Calculated properties

HSE06 on r²SCAN geometries gives interstitial Li at the core of the basal 90° Shockley partial dislocation with Si core atoms in SiC (P63mc, No. 186) (4H polytype, Burgers vector 1/3⟨1-100⟩, line along ⟨11-20⟩, glide plane (0001), core structure: glide set, with the double-period reconstruction, one defect per 12.3 Å of line) (remark: the same calculation in r2SCAN missed its lab check in Si) a segregation energy to the dislocation with E_F at VBM + 0.6 eV, sign chosen so that positive means attraction of 0.52 eV and a segregation energy to the dislocation with E_F at VBM + 2.91 eV, sign chosen so that positive means attraction of 0.52 eV. HSE06 on r²SCAN geometries predicts that Pd on Si's site at the 90° Shockley partial in Si (Fd-3m) (Burgers vector 1/6⟨112⟩, line along ⟨110⟩, glide plane (111), core structure: glide set, with the single-period reconstruction, one defect per 15.4 Å of line) (remark: the same calculation in r2SCAN missed its lab check) has a binding energy to the dislocation in charge state 0 (positive = attractive) of 1.88 eV and a binding energy to the dislocation in charge state -1 (positive = attractive) of 1.87 eV.